Simulation summary

PBEsol run on trigonal FeCoPt [P3m1, #156] (remark: doubtful) finished: formation enthalpy = 0.02 eV per atom
rigid-ion Morse (force field) run on GeSi3O8 [Immm], -4.5% uniaxial strain along [010] finished: energy difference ΔE with respect to the unstrained lattice = 22.28 meV atom⁻¹, tension-positive uniaxial stress = -19.31 GPa
r2SCAN run on Zr2TaNbS4Se4, 2D slab finished: a = 7.162 Å, b = 12.48 Å, nearest-neighbor distance averaged over all atoms = 2.535 Å, vertical distance between the top and bottom atoms = 3.115 Å, shortest Se nearest-neighbour distance = 2.600 Å, first-shell Se bond distance (max.) = 2.698 Å
HSE06 run on ScSnSbS4, 2D slab (remark: doubtful) finished: ionisation energy = 5.32 eV